Simulation summary

compound; case; method; remark; result
amorphous InGaZnO4 with 6.9 OH/nm²; reaction Ru(tmm)(CO)3 → Ru(tmm)(CO)2* + CO (Ru(tmm)(CO)3 = tricarbonyl(trimethylenemethane)ruthenium), 1.16 nm² supercell, gas pressure 10 Pa; transition-state theory on ωB97M-V//r2SCAN+rVV10; "r2SCAN+rVV10 missed its lab check on sticking probabilities; one patch of a glass that a learned potential made; the slab has a lower form; with estimated vibrations"; "kB T² d ln k/dT for the reaction from the adsorbed state at 250 °C 1.37 eV; log10(k/s⁻¹) from the adsorbed state at 250 °C -0.5; common logarithm of the rate coefficient for the reverse process (per second) at 250 °C 7.8; decadic logarithm of the reaction probability per incident molecule at 250 °C -11.0"
dimerized Ge(100)-(2×1) surface saturated with one H atom per dimer atom; reaction Ge-H* + SiH3Me → Ge-SiH2Me* + H2 (SiH3Me = methylsilane), 1.28 nm² supercell, gas pressure 10 Pa; transition-state theory on r2SCAN+rVV10; "this method missed its lab check on sticking probabilities; other bonds change too"; "kB T² d ln k/dT for the reaction from the adsorbed state at 250 °C 1.69 eV; log10(A / s⁻¹) for the reaction from the adsorbed state at 250 °C 11.7; log10(k/s⁻¹) from the adsorbed state at 250 °C -4.6; common logarithm of the rate coefficient for the reverse process (per second) at 250 °C -8.0; decadic logarithm of the reaction probability per incident molecule at 250 °C -18.1"
β-Si3N4(0001) with 6.0 OH and 6.0 NH per nm²; "reaction O-H* + Ru(EtCp)2 → O-Ru(EtCp)* + EtCpH (Ru(EtCp)2 = bis(ethylcyclopentadienyl)ruthenium) at a full inhibitor layer of (dimethylamino)trimethylsilane (bound by SiMe3(NMe2) + H* → SiC3H9* + C2H7N; 2.0 per nm²), less one molecule per cell,, 1.50 nm² cell, gas at 10 Pa"; transition-state theory on rev-vdW-DF2//r2SCAN+rVV10; "not checked against measurements; from a constrained structure, not a true saddle; the slab has a lower form; with estimated vibrations"; "kB T² d ln k/dT for the reaction from the adsorbed state at 250 °C 1.17 eV; log10(k/s⁻¹) from the adsorbed state at 250 °C 1.9; decadic logarithm of the reaction probability per incident molecule at 250 °C -15.2"
clean TiN(100); "reaction ZnEt2 → C4H9Zn* + H* (by C-H scission, on the surface's metal atoms; ZnEt2 = diethylzinc), 1.16 nm² supercell, gas pressure 10 Pa"; transition-state theory on r2SCAN+rVV10; this method missed its lab check on sticking probabilities; "kB T² d ln k/dT for the reaction from the adsorbed state at 250 °C 1.63 eV; log10(A / s⁻¹) for the reaction from the adsorbed state at 250 °C 12.7; log10(k/s⁻¹) from the adsorbed state at 250 °C -3.1; common logarithm of the rate coefficient for the reverse process (per second) at 250 °C 4.9; decadic logarithm of the reaction probability per incident molecule at 250 °C -8.9"
bare Cu(111); "reaction HfCl4 → HfCl3* + Cl* at a full inhibitor layer of (dimethylamino)dimethyl(octyl)silane (bound by SiMe2(nOct)(NMe2) → SiC12H28N* + ½ H2; 1.3 per nm²), 1.48 nm² cell, gas at 10 Pa"; transition-state theory on optB88-vdW//r2SCAN+rVV10; "not checked against measurements; from a constrained structure, not a true saddle; the inhibitors move aside, over an unknown barrier; the top may be a constrained point on the way into the layer; with estimated vibrations"; "kB T² d ln k/dT for the reaction from the adsorbed state at 250 °C 0.73 eV; log10(k/s⁻¹) from the adsorbed state at 250 °C 5.0; common logarithm of the rate coefficient for the reverse process (per second) at 250 °C 4.6; log10(forward TOF / s⁻¹) at 250 °C, without the back reaction -3.1"
bare Co(0001); reaction TiCl4 → TiCl3* + Cl*, 0.84 nm² cell, gas at 10 Pa; transition-state theory on optB88-vdW//r2SCAN+rVV10; r2SCAN+rVV10 missed its lab check on sticking probabilities; "kB T² d ln k/dT for the reaction from the adsorbed state at 250 °C 0.23 eV; log10(k/s⁻¹) from the adsorbed state at 250 °C 10.7; common logarithm of the rate coefficient for the reverse process (per second) at 250 °C 10.0; log10(forward TOF / s⁻¹) at 250 °C, without the back reaction 4.2"
bare W(110); "reaction Hf(MeCp)2Me(OMe) → C14H19HfO* + H* (by C-H scission; Hf(MeCp)2Me(OMe) = methoxo(methyl)bis(methylcyclopentadienyl)hafnium) at a full inhibitor layer of pyridine (bound by pyridine → C5H4N* + ½ H2; 4.7 per nm²), less one molecule per cell,, 1.48 nm² cell, gas at 10 Pa"; transition-state theory on rev-vdW-DF2//r2SCAN+rVV10; "not checked against measurements; the reference layer relaxed to a lower form; with estimated vibrations"; "kB T² d ln k/dT for the reaction from the adsorbed state at 250 °C 1.34 eV; log10(k/s⁻¹) from the adsorbed state at 250 °C -2.2; decadic logarithm of the reaction probability per incident molecule at 250 °C -13.7"
methylated amorphous SiO2 (a model of SiOCH), with 2.8 Si-CH3 and 1.4 OH per nm², carrying the product of O-H* + Ru(PhEt)(Et-chd) → O-Ru(PhEt)(Et-chd·H)*; reaction Ru(PhEt)(Et-chd·H)* + H2 → Ru(Et-chd·H)(H2)* + PhEt (with further changes of bonds), 1.45 nm² cell, gas at 10 Pa; transition-state theory on rev-vdW-DF2//r2SCAN+rVV10; "not checked against measurements; a lower path may exist; a structure isn't fully relaxed; an unconfirmed saddle; one patch of a glass that a learned potential made; the saddle may be that of another motion; the slab may have a lower form; with estimated vibrations"; "kB T² d ln k/dT for the reaction from the adsorbed state at 250 °C 1.21 eV; log10(k/s⁻¹) from the adsorbed state at 250 °C -2.0; decadic logarithm of the reaction probability per incident molecule at 250 °C -14.0"
bare ruthenium(0001); "reaction [C4H7O]* + Ru(PhEt)(Et-chd) → [C4H7O]Ru(PhEt)* + Et-chd (Ru(PhEt)(Et-chd) = (1-ethyl-1,4-cyclohexadiene)(ethylbenzene)ruthenium) at a full inhibitor layer of butanal (bound by butanal → C4H7O* + ½ H2; 3.8 per nm²), 1.57 nm² supercell, gas pressure 10 Pa"; transition-state theory on rev-vdW-DF2//r2SCAN+rVV10; "not checked against measurements; from a constrained structure, not a true saddle; with estimated vibrations"; "kB T² d ln k/dT for the reaction from the adsorbed state at 250 °C 2.25 eV; log10(k/s⁻¹) from the adsorbed state at 250 °C -6.6; decadic logarithm of the reaction probability per incident molecule at 250 °C -19.3"
chlorinated monoclinic HfO2(-111), with 2.3 terminal Cl and 6.9 bridging Cl per nm²; reaction Cl* + MoOCl4 → MoOCl5* (bound by one of its O in the place of that Cl), 1.31 nm² cell, gas at 10 Pa; transition-state theory on optB88-vdW//r2SCAN+rVV10; "r2SCAN+rVV10 missed its lab check on sticking probabilities; includes the strain of a crowded layer"; "kB T² d ln k/dT for the reaction from the adsorbed state at 250 °C 0.89 eV; log10(k/s⁻¹) from the adsorbed state at 250 °C 2.9; common logarithm of the rate coefficient for the reverse process (per second) at 250 °C 8.2; log10(forward TOF / s⁻¹) at 250 °C, without the back reaction -4.1"
a-Si2N2O with NH2, OH and NH surface densities of 1.7, 3.4 and 3.4 nm⁻²; "reaction Ru(tmm)(CO)3 → Ru(tmm)(CO)2* + CO (Ru(tmm)(CO)3 = tricarbonyl(trimethylenemethane)ruthenium) at a full inhibitor layer of (dimethylamino)trimethylsilane (bound by SiMe3(NMe2) + H* → SiC3H9* + C2H7N; 2.5 per nm²), less one molecule per cell,, 1.18 nm² supercell, gas pressure 10 Pa"; transition-state theory on rev-vdW-DF2//r2SCAN+rVV10; "not checked against measurements; its edge-sharing tetrahedra may be unusually reactive; one patch of a glass that a learned potential made; the slab has a lower form; with estimated vibrations"; "kB T² d ln k/dT for the reaction from the adsorbed state at 250 °C 1.88 eV; log10(k/s⁻¹) from the adsorbed state at 250 °C -4.4; common logarithm of the rate coefficient for the reverse process (per second) at 250 °C 8.2; Arrhenius desorption energy E_des of the gaseous product, T = 250 °C 0.21 eV; 250 °C desorption rate constant of the gaseous product, as log10(k/s⁻¹) 11.4; decadic logarithm of the reaction probability per incident molecule at 250 °C -18.3"
amorphous Al2O3 with 7.2 OH per nm²; "reaction [C6H13S]* + MoCl5 → Cl* + [C6H13S]MoCl4 at a full inhibitor layer of hexanethiol (bound by HexSH + OH* → C6H13S* + H2O; 4.5 per nm²), less one molecule per cell,, 1.11 nm² cell, gas at 10 Pa"; transition-state theory on r2SCAN+rVV10; "not checked against measurements; a higher saddle may lie on the way; from a constrained structure, not a true saddle; one patch of a glass that a learned potential made; the products lie above the transition state; the slab has a lower form; the top may be a constrained point on the way into the layer; with estimated vibrations"; "kB T² d ln k/dT for the reaction from the adsorbed state at 400 °C 0.21 eV; log10(A / s⁻¹) for the reaction from the adsorbed state at 400 °C 10.3; log10(k/s⁻¹) from the adsorbed state at 400 °C 8.8; decadic logarithm of the reaction probability per incident molecule at 400 °C -2.2"
bare molybdenum(110); "reaction Mo(PhEt)2 → C16H19Mo* + H* (by C-H scission; Mo(PhEt)2 = bis(ethylbenzene)molybdenum), 1.12 nm² supercell, gas pressure 10 Pa"; transition-state theory on r2SCAN+rVV10; "this method missed its lab check on sticking probabilities; a lower path may exist; crowded by its periodic images; the adsorbed molecule has a nearly broken bond"; "kB T² d ln k/dT for the reaction from the adsorbed state at 250 °C 0.47 eV; log10(A / s⁻¹) for the reaction from the adsorbed state at 250 °C 14.0; log10(k/s⁻¹) from the adsorbed state at 250 °C 9.5"
amorphous TiO2 with 4.1 OH per nm²; reaction O-H* + MoO2(acac)2 → O-MoO2(acac)* + Hacac (MoO2(acac)2 = bis(acetylacetonato)dioxomolybdenum), 1.46 nm² cell, gas at 10 Pa; transition-state theory on HSE06-D3(BJ)//r2SCAN+rVV10; "r2SCAN+rVV10 missed its lab check on sticking probabilities; a lower path may exist; a lower, reacted state exists; one patch of a glass that a learned potential made; the saddle may be that of another motion; with estimated vibrations"; "kB T² d ln k/dT for the reaction from the adsorbed state at 250 °C 0.85 eV; log10(k/s⁻¹) from the adsorbed state at 250 °C 4.7; common logarithm of the rate coefficient for the reverse process (per second) at 250 °C 5.8; decadic logarithm of the reaction probability per incident molecule at 250 °C 0.0"